Computed values

monoclinic (P21/c) Hf0.5Zr0.5O2, clamped to the polar phase's (011) plane at -2% biaxial strain, in its own lowest orientation, one quasi-random Hf16Zr16O64 cell by HSE06 on r2SCAN+rVV10 geometries (remark: not checked against measurements) → energy relative to the polar Pca21 film -71.8 meV per formula unit
Be-doped polar orthorhombic ZrO2 (Pca2₁) with Be on 3.12% of cation sites and charge-compensating vacancies on 1.56% of O sites, clamped to the polar phase's (111) plane at -2% biaxial strain, in its own lowest orientation, one quasi-random Zr31BeO63 cell by LDA (remark: not checked against measurements) → energy relative to the polar Pca21 film 0.0 meV per formula unit
antipolar orthorhombic (Pbca) ZrO2 with Sr on 6.25% of the cation sites and compensating vacancies on 3.12% of the O sites, clamped to the polar phase's (001) plane at -2% biaxial strain, in its own lowest orientation, one quasi-random Zr30Sr2O62 cell by r²SCAN (remark: not checked against measurements) → energy relative to the polar Pca21 film -49.5 meV per formula unit
ZrO2 in the monoclinic P21/c phase, clamped to the polar phase's (101) plane at -1% biaxial strain, in its own lowest orientation by r²SCAN (remark: not checked against measurements; the monoclinic phase is strongly distorted) → energy relative to the polar Pca21 film 38.1 meV per formula unit